An O atom (neighbours Ga at 1.86 Å (which has 4 O), Zn at 1.95 Å (4 O), In at 2.09 Å (3 O); 3.37 Å from the defect) at an O vacancy holding one H (charge 0; as H on metal; the missing O was bonded to 2 In and 1 Ga; nearest metals Ga at 1.6 Å, In at 2.3 Å, In at 3.2 Å, Ga at 3.3 Å and In at 3.6 Å) in underdense amorphous InGaZnO₄ of density 4.75 g/cm³ was studied in r²SCAN (remark: a learned potential made the glass; this form is never the stable one in HSE06), where its net s spin on the atom (in its PAW sphere) equals 0.012 electrons and its net p spin on the atom (in its PAW sphere) equals 0.062 electrons.
SiBr₄ adsorbed on the (110) facet of tetragonal-phase MoSi₂ terminated by molybdenum and silicon was studied in rev-vdW-DF2 (remark: this method missed its lab check), where its adsorption energy (negative if bound) equals -2.52 eV and its formation energy (against HBr(g), SiH4(g) and H2(g)) equals -5.51 eV.
AlMe3 adsorbed on amorphous Si2N2O with 1.7 NH2, 3.4 OH and 3.4 NH per nm² (coverage 0.85 per nm², intact) was studied in r²SCAN+rVV10 (remark: not checked against measurements; one small patch, and a learned potential made the glass; the surface is metastable, as it has a lower form), where its adsorption energy (against half a free Al2Me6 molecule) equals -0.87 eV.
Within ωB97M-V without VV10//ωB97X-D3(BJ), gaseous GeH3(OH) (name: hydroxygermane) is found to have a dipole moment of 1.52 D.
a shorted capacitor of wurtzite ZnO (0001) between Nb-ended NbN(111) electrodes (8 cation planes thick, rock-salt NbN strained to fit the film, single domain) was studied in LDA on r²SCAN+rVV10 geometries (remark: the same calculation in r2SCAN+rVV10 missed its lab check; an interface reacted; carriers spilled into the film in r2SCAN+rVV10, so barriers and fields reflect a pinned band edge, not the interface; includes any change in the interface's bonding), where its change in the electron barrier on polarization switching (pointing away from the electrode minus toward it) equals -0.72 eV.
The reaction N2H4 → NH2* + NH2* (dissociative adsorption) on Mo(110) clean surface (slab model with a 1.12 nm² lateral cell) was studied in r²SCAN+rVV10 (remark: this method missed its lab check on barriers), where its activation barrier (from the adsorbed state) equals 0.40 eV, its transition-state energy (relative to the separated reactants) equals -1.49 eV and its reverse barrier equals 3.12 eV.
O_Ti in C49-TiSi₂(021) (Si termination, site depth 1.3 Å) (axes a < c < b, O relaxes off the site) was studied in r²SCAN+rVV10 on rescaled rev-vdW-DF2 geometries (remark: the same calculation in rev-vdW-DF2 missed its lab check on pure metals; the real surface would probably be partly covered by its own adatoms), where its substitution energy (O taken from gaseous H2O minus H2, Ti returned to solid Ti) equals 1.97 eV and its segregation energy (from the like site 4.5 Å deep, negative if this site is favored) equals -1.64 eV.
Within PBE0-D3(BJ)//ωB97X-D3(BJ), the electron-induced loss of a singly charged chlorine cation from gas-phase CFCl₂ leaving neutral CFCl and 2 free electrons (remark: not checked against measurements) is found to have a thermochemical threshold energy at 0 K of 15.78 eV.
Within r²SCAN, one impact of a neutral 25 eV Ar atom on rearranged amorphous Si₃N₄ with NH₂ and NH groups (incident along the normal, aimed at a point 0.1 Å from the highest Si atom, on a line that passes 0.60 Å from H 0.7 Å above the top and 0.66 Å from N at the top, slab at 0 K, at the moment of the greatest force on the projectile) (remark: not checked against measurements; one trajectory, not a mean; a learned potential made the glass) is found to have a potential energy (relative to the slab at rest and the projectile far away) of 7.67 eV.
Within harmonic transition-state theory on RPBE//rev-vdW-DF2, the reaction Zr(CH3NCH2)(N(CH3)2)2(Cp)* → Zr(N(CH3)2)2(Cp)* + CH3NCH2* on Si-terminated ZrSi2(021) (axes c < a < b) is found to have a log10 of the forward rate constant in s⁻¹ (200 °C) of 1.9, a log10 of the forward rate constant in s⁻¹ (300 °C) of 3.9, a log10 of the forward rate constant in s⁻¹ (400 °C) of 5.3 and a log10 of the backward rate constant in s⁻¹ (300 °C, per site at unit coverages) of -0.2.
HBr adsorbed on bare Si(100), with buckled dimers (p(2×2)) (coverage 0.85 per nm², reacted: split into Br (on Si) and H (on Si), 1 Br-H bond opened) was studied in r²SCAN+rVV10, where its net Bader charge on the adsorbate's original atoms equals -1.35 e and its vacuum level shift on adsorption equals 0.06 eV.
Within RPBE + Boltzmann transport with electron-phonon scattering, Ti2Rh [I4/mmm] (remark: the same calculation in r2SCAN missed its lab check on Hall coefficients for a constant mean free path) is found to have an ordinary weak-field Hall coefficient at 295 K (negative if electron-like) (field along a) of -0.218 ×10⁻¹⁰ m³/C, an ordinary weak-field Hall coefficient at 295 K (negative if electron-like) (field along c) of 5.04 ×10⁻¹⁰ m³/C, an ordinary weak-field Hall coefficient at 295 K (negative if electron-like) (averaged over directions) of 1.53 ×10⁻¹⁰ m³/C and a phonon-limited Hall mobility at 295 K (from the means over directions) of 14 cm²/(V s).
gaseous GeHBr3⁺ (doublet, cation of: tribromogermane) was studied in ωB97X-D3(BJ), where its lowest Hirshfeld spin population on one Br atom equals -0.01 and its highest Hirshfeld spin population on one Br atom equals 0.50.
A Si interstitial defect (Siᵢ) in 2H-molybdenum diselenide (under the most favourable growth conditions for the dopant, Δμ_Si = -0.24 eV relative to the elemental phase) was studied in r²SCAN+rVV10 with HSE06 band edges (remark: a lower state may be missing; not checked against measurements), where its formation energy with Fermi level at valence band top (charge +2) equals 2.17 eV, its formation energy with Fermi level at valence band top (charge +1) equals 2.97 eV, its formation energy with Fermi level at valence band top (charge 0) equals 3.48 eV, its formation energy with Fermi level at valence band top (charge -1) equals 4.84 eV, its formation energy with Fermi level at valence band top (charge -2) equals 5.61 eV and its formation energy with Fermi level in mid gap equals 3.48 eV.
Within r²SCAN + Landauer transport, Mg_Si substitution at the Σ11 (113)[11̄0] STGB in CaF2-type CoSi₂ (segregant areal density 1.07 nm^-2) (remark: this method missed its lab check on pure metals' clean boundaries; may not be converged) is found to have a specific resistance added to the clean boundary's of -0.35 fΩ m², a specific resistance of 1.63 fΩ m², a mean electron reflection probability of 56.7 % and a Landauer conductance per area of 0.3473 ×10¹⁵ S/m².
Within r²SCAN ΔSCF, an O atom (of a hydroxyl; neighbours In at 2.08 Å (which has 5 O), In at 2.20 Å (6 O), In at 2.58 Å (7 O); H at 0.990 Å; 0.99 Å from the defect) at interstitial H (charge -1; as a hydroxyl; nearest metals In at 2.6 Å, In at 2.7 Å, In at 2.7 Å, In at 2.8 Å and In at 2.9 Å) in a-In–Ga–Zn–O with cation ratio In:Ga:Zn = 10:1:1 (remark: a learned potential made the glass; it may ionize in a larger cell; metals trap two of the electrons, and in HSE06 such forms are almost never as stable as charge +1; without the cell's charged background, about 0.2 eV higher per unit of positive charge) is found to have a core-level O 1s binding-energy shift (relative to its element's mean in the defect-free film) of 0.45 eV.
the electron-induced loss of a singly charged oxygen cation from gas-phase MoO₂(OH)₂ leaving neutral MoO(OH)₂ and 2 free electrons was studied in PBE0-D3(BJ)//ωB97X-D3(BJ) (remark: not checked against measurements; a ground state's spin is unsure), where its thermochemical threshold energy at 0 K equals 20.19 eV.
An In atom (neighbours O at 2.05, 2.14, 2.14, 2.15, 2.44 and 2.54 Å; nearest metal Ga at 2.94 Å; 4.66 Å from the defect) at an O vacancy (charge +1; the missing O was bonded to 3 Ga; nearest metals Ga at 1.8 Å, Ga at 2.2 Å, Ga at 2.2 Å, Ga at 2.7 Å and Ga at 3.4 Å) in amorphous In-Ga-O with In:Ga = 1:5 was studied in HSE06 on r²SCAN geometries (remark: not checked against measurements; a learned potential made the glass; this method's Ga and In couplings were 30 to 70% too small in two measured radicals; the isotropic part lacks core polarization; this form is never the stable one in HSE06), where its isotropic ¹¹⁵In hyperfine coupling equals 125 MHz, its principal ¹¹⁵In hyperfine value (smallest in size) equals 120 MHz, its principal ¹¹⁵In hyperfine value (middle in size) equals 121 MHz and its principal ¹¹⁵In hyperfine value (largest in size) equals 134 MHz.
An ordered monolayer of the carboxylic acid C7H6O2 (R-COOH → RCOO* + H*, R = phenyl, H* on a surface anion) on bare monoclinic WO3(001) (1.84 molecules per nm², 1 per cell) was studied in rev-vdW-DF2 (remark: not checked against measurements; protons moved, so the layer isn't quite the equation's product), where its reaction energy per molecule (from the uncoated surface and the gas, negative if favourable) equals -1.39 eV and its reaction energy per area (from the uncoated surface and the gas, negative if favourable) equals -2.6 eV/nm².
H interstitial in amorphous In-Ga-Zn-O (In:Ga:Zn = 4:2:3) (+1 charge state, OH with O bonded to In×3 (2.15/2.34/2.52 Å), d(H···O) = 2.08 Å to the next O) was studied in r²SCAN (remark: a learned potential made the glass; this method's wavenumbers just missed their lab check), where its harmonic O-H stretch wavenumber equals 3520 cm-1, its O-H bond length equals 0.978 Å and its Bader charge of H equals 0.60 e.
P42/nmc tetragonal ZrO₂:(Y,F), Y on 12.5% of cation sites, F on 6.25% of anion sites (zero stress, one Zr₂₈Y₄O₆₀F₄ special quasirandom structure (SQS)) was studied in r²SCAN+rVV10, where its effective coordination number of Y equals 7.5, its mean bond length of Y equals 2.288 Å, its effective coordination number of Zr equals 6.5, its mean bond length of Zr equals 2.150 Å, its effective coordination number of O equals 3.3 and its mean bond length of O equals 2.161 Å.
the gas-phase reaction WCl5 + H2 → WHCl4 + HCl was studied in transition-state theory on r²SCAN-D4//PBE0-D3(BJ) (remark: not checked against measurements; spin-orbit coupling is treated only roughly), where its log10 of the rate per molecule in s⁻¹ under 100 Pa of the co-reactant (200 °C) equals -7.3, its log10 of the rate per molecule in s⁻¹ under 100 Pa of the co-reactant (300 °C) equals -5.3 and its log10 of the rate per molecule in s⁻¹ under 100 Pa of the co-reactant (400 °C) equals -3.9.
Within ωB97M-V//ωB97X-D3(BJ), gaseous SbH2I (name: dihydridoiodoantimony) is found to have a I 5p share of the orbital emptied by vertical ionization of 68 %, a Sb 5p share of the orbital emptied by vertical ionization of 18 %, a H 1s share of the orbital emptied by vertical ionization of 6 %, a Sb 5s share of the orbital emptied by vertical ionization of 6 % and a root-mean-square radius of the orbital emptied by vertical ionization of 2.1 Å.
Within r²SCAN, a Ga atom (bonded to 4 O; 3.95 Å from the defect) at an O vacancy holding two H (charge +2; as one H on metal and a hydroxyl; the missing O was bonded to 1 In, 1 Ga and 1 Zn; nearest metals Ga at 2.1 Å, Zn at 2.5 Å, In at 2.7 Å, Zn at 3.3 Å and Ga at 3.5 Å) in a-In–Ga–Zn–O with cation ratio In:Ga:Zn = 1:3:6 (remark: not checked against measurements; a learned potential made the glass; without the cell's charged background, about 0.2 eV higher per unit of positive charge; with the core hole its sign may differ) is found to have an initial-state Ga 1s binding-energy shift (relative to its element's mean in the defect-free film) of 0.22 eV and an initial-state Ga 1s binding-energy shift (relative to the same atom without the defect) of 0.31 eV.